r2SCAN gives Ta4GeP in P4/mcc, #124 a 3p-projected electron count per P site in the occupied bands of 3.4 and an occupied P 3p band centre relative to EF of -5.99 eV.
r2SCAN+U predicts that SrFeF5 in Cm has a 3d-projected electron count per Fe site in the occupied bands of 5.5, a centre of gravity of the occupied Fe 3d states with respect to the top of the valence band of -5.10 eV, a 2p-projected electron count per F site in the occupied bands of 5.7 and a centre of gravity of the occupied F 2p states with respect to the top of the valence band of -2.10 eV.
r2SCAN predicts that CaCu4In in F-43m, #216 has a 3d-projected electron count per Cu site in the occupied bands of 9.8, an occupied Cu 3d band centre relative to EF of -2.90 eV, a 5s-projected electron count per In site in the occupied bands of 1.4, an occupied In 5s band centre relative to EF of -5.73 eV, a 5p-projected electron count per In site in the occupied bands of 3.0 and an occupied In 5p band centre relative to EF of -2.56 eV.
r2SCAN gives GaAl2CrS6 in C2/c, #15 a 4s-projected electron count per Ga site in the occupied bands of 1.0, a centre of gravity of the occupied Ga 4s states with respect to the top of the valence band of -7.54 eV, a 4p-projected electron count per Ga site in the occupied bands of 1.7, a 3p-projected electron count per Al site in the occupied bands of 1.6, a 3d-projected electron count per Cr site in the occupied bands of 4.6 and a centre of gravity of the occupied Cr 3d states with respect to the top of the valence band of -2.26 eV.
r2SCAN+rVV10 gives pilsenite (Bi4Te3) in R-3m, #166 a 5p-projected electron count per Te site in the occupied bands of 4.3 and an occupied Te 5p band centre relative to EF of -3.12 eV.
r2SCAN gives Mg8Ga2Si in C2/m a 4s-projected electron count per Ga site in the occupied bands of 1.6, an occupied Ga 4s band centre relative to EF of -6.79 eV, a 4p-projected electron count per Ga site in the occupied bands of 4.0, an occupied Ga 4p band centre relative to EF of -2.68 eV, a 3p-projected electron count per Si site in the occupied bands of 4.3 and an occupied Si 3p band centre relative to EF of -3.05 eV.
r2SCAN predicts that K2Ti(IO3)6 in R-3, #148 has a 2p-projected electron count per O site in the occupied bands of 4.9 and a centre of gravity of the occupied O 2p states with respect to the top of the valence band of -2.29 eV.
r2SCAN+rVV10 predicts that K3Ag3Bi2 in R-3m, #166 has a 3p-projected electron count per K site in the occupied bands of 6.0, a centre of gravity of the occupied K 3p states with respect to the top of the valence band of -14.45 eV, a 4d-projected electron count per Ag site in the occupied bands of 9.9, a centre of gravity of the occupied Ag 4d states with respect to the top of the valence band of -3.99 eV, a 6s-projected electron count per Bi site in the occupied bands of 1.8 and a centre of gravity of the occupied Bi 6s states with respect to the top of the valence band of -10.07 eV.
r2SCAN predicts that ZrZnSb2 in P4/mmm, #123 has a 5p-projected electron count per Sb site in the occupied bands of 3.6 and an occupied Sb 5p band centre relative to EF of -3.51 eV.
r2SCAN predicts that Y5RuGe2 in Pnma, #62 has a 4d-projected electron count per Y site in the occupied bands of 2.0, an occupied Y 4d band centre relative to EF of -1.91 eV, a 4d-projected electron count per Ru site in the occupied bands of 7.6, an occupied Ru 4d band centre relative to EF of -2.17 eV, a 4s-projected electron count per Ge site in the occupied bands of 1.4 and an occupied Ge 4s band centre relative to EF of -8.30 eV.
r2SCAN+rVV10 predicts that Ta2Se in P4/nmm has a 5d-projected electron count per Ta site in the occupied bands of 4.0, an occupied Ta 5d band centre relative to EF of -2.74 eV, a 4p-projected electron count per Se site in the occupied bands of 4.4 and an occupied Se 4p band centre relative to EF of -5.16 eV.
r2SCAN gives MnNiIr6 in P4/mmm a 3d-projected electron count per Mn site in the occupied bands of 5.6, an occupied Mn 3d band centre relative to EF of -3.13 eV, a 3d-projected electron count per Ni site in the occupied bands of 8.7, an occupied Ni 3d band centre relative to EF of -2.61 eV, a 5d-projected electron count per Ir site in the occupied bands of 7.9 and an occupied Ir 5d band centre relative to EF of -3.70 eV.
r2SCAN+rVV10 gives cerium(IV) molybdate in P-3m1, #164 a 5d-projected electron count per Ce site in the occupied bands of 1.3, a centre of gravity of the occupied Ce 5d states with respect to the top of the valence band of -2.70 eV, a 4f-projected electron count per Ce site in the occupied bands of 0.8, a centre of gravity of the occupied Ce 4f states with respect to the top of the valence band of -1.29 eV, a 4d-projected electron count per Mo site in the occupied bands of 3.4 and a centre of gravity of the occupied Mo 4d states with respect to the top of the valence band of -3.34 eV.
r2SCAN gives La4Pd3Sn in Pmm2 a 5d-projected electron count per La site in the occupied bands of 2.0, an occupied La 5d band centre relative to EF of -2.02 eV, a 4f-projected electron count per La site in the occupied bands of 0.2, an occupied La 4f band centre relative to EF of -1.89 eV, a 4d-projected electron count per Pd site in the occupied bands of 9.2 and an occupied Pd 4d band centre relative to EF of -3.30 eV.
r2SCAN predicts that NaBa4Bi3O12 in Im-3m has a 2p-projected electron count per O site in the occupied bands of 5.1 and a centre of gravity of the occupied O 2p states with respect to the top of the valence band of -1.46 eV.
r2SCAN+rVV10 predicts that C14H13N3O7 in P-1, #2 has a 2p-projected electron count per N site in the occupied bands of 2.6 and a centre of gravity of the occupied N 2p states with respect to the top of the valence band of -7.56 eV.
r2SCAN+U predicts that Ca3Fe2Hf2SiO12 in I4_1/acd, #142 has a 2p-projected electron count per O site in the occupied bands of 5.2 and a centre of gravity of the occupied O 2p states with respect to the top of the valence band of -2.33 eV.
r2SCAN predicts that Ti5Fe4Cu in P4/mmm, #123 has a 3d-projected electron count per Ti site in the occupied bands of 2.9, an occupied Ti 3d band centre relative to EF of -2.10 eV, a 3d-projected electron count per Fe site in the occupied bands of 6.9, an occupied Fe 3d band centre relative to EF of -1.91 eV, a 3d-projected electron count per Cu site in the occupied bands of 9.6 and an occupied Cu 3d band centre relative to EF of -3.53 eV.
r2SCAN gives Ca2VPt3Si4 in P-4m2, #115 a 3d-projected electron count per V site in the occupied bands of 4.0, an occupied V 3d band centre relative to EF of -1.60 eV, a 5d-projected electron count per Pt site in the occupied bands of 9.0, an occupied Pt 5d band centre relative to EF of -4.38 eV, a 3p-projected electron count per Si site in the occupied bands of 3.1 and an occupied Si 3p band centre relative to EF of -3.66 eV.
r2SCAN predicts that YbBe13 in Fm-3c has a 5d-projected electron count per Yb site in the occupied bands of 1.8, an occupied Yb 5d band centre relative to EF of -3.12 eV, a 4f-projected electron count per Yb site in the occupied bands of 13.6 and an occupied Yb 4f band centre relative to EF of -0.30 eV.
r2SCAN predicts that Sr4Pd3Sn in Pmm2, #25 has a 4d-projected electron count per Pd site in the occupied bands of 9.7, an occupied Pd 4d band centre relative to EF of -2.52 eV, a 5s-projected electron count per Sn site in the occupied bands of 1.7, an occupied Sn 5s band centre relative to EF of -7.30 eV, a 5p-projected electron count per Sn site in the occupied bands of 3.7 and an occupied Sn 5p band centre relative to EF of -1.85 eV.
r2SCAN gives Sc3InCN in P-3m1, #164 a 2p-projected electron count per C site in the occupied bands of 3.4, an occupied C 2p band centre relative to EF of -1.33 eV, a 2p-projected electron count per N site in the occupied bands of 4.3 and an occupied N 2p band centre relative to EF of -3.97 eV.
r2SCAN gives cubic Laves phase TaCo2 a 5d-projected electron count per Ta site in the occupied bands of 4.1, an occupied Ta 5d band centre relative to EF of -2.53 eV, a 3d-projected electron count per Co site in the occupied bands of 7.7 and an occupied Co 3d band centre relative to EF of -2.72 eV.
r2SCAN predicts that Ba3Sc2TaO9 in P-3m1 has a 2p-projected electron count per O site in the occupied bands of 5.1 and an occupied O 2p band centre relative to EF of -1.73 eV.
r2SCAN gives dinickel silicide in P-62m, #189 a 3d-projected electron count per Ni site in the occupied bands of 8.9, an occupied Ni 3d band centre relative to EF of -2.25 eV, a 3p-projected electron count per Si site in the occupied bands of 3.1 and an occupied Si 3p band centre relative to EF of -4.98 eV.
r2SCAN gives Y5MgZn6 in Immm, #71 a 4d-projected electron count per Y site in the occupied bands of 2.6, an occupied Y 4d band centre relative to EF of -1.77 eV, a 3d-projected electron count per Zn site in the occupied bands of 9.9 and an occupied Zn 3d band centre relative to EF of -7.24 eV.
r2SCAN predicts that Y2PtAl6Si4 in R-3m has a 3p-projected electron count per Si site in the occupied bands of 3.2 and an occupied Si 3p band centre relative to EF of -3.31 eV.
r2SCAN gives Sc4PTe2S in P2/m, #10 a 3d-projected electron count per Sc site in the occupied bands of 1.9, an occupied Sc 3d band centre relative to EF of -2.94 eV, a 3p-projected electron count per P site in the occupied bands of 4.1, an occupied P 3p band centre relative to EF of -3.69 eV, a 5s-projected electron count per Te site in the occupied bands of 1.7 and an occupied Te 5s band centre relative to EF of -12.31 eV.
r2SCAN predicts that Ti4ZnBi2 in I4/mcm has a 6p-projected electron count per Bi site in the occupied bands of 3.8 and an occupied Bi 6p band centre relative to EF of -3.16 eV.
r2SCAN gives BaPd2InSn in P4/nmm, #129 a 5p-projected electron count per Ba site in the occupied bands of 6.0, an occupied Ba 5p band centre relative to EF of -13.54 eV, a 4d-projected electron count per Pd site in the occupied bands of 9.4, an occupied Pd 4d band centre relative to EF of -2.96 eV, a 5s-projected electron count per In site in the occupied bands of 1.4 and an occupied In 5s band centre relative to EF of -5.51 eV.
r2SCAN predicts that Ca2Y3Pt4 in P2_1/c, #14 has a 4d-projected electron count per Y site in the occupied bands of 2.1, an occupied Y 4d band centre relative to EF of -2.76 eV, a 5d-projected electron count per Pt site in the occupied bands of 9.2 and an occupied Pt 5d band centre relative to EF of -3.37 eV.
r2SCAN+rVV10 gives La6CN2 in C2/m a 2p-projected electron count per N site in the occupied bands of 3.8 and an occupied N 2p band centre relative to EF of -3.36 eV.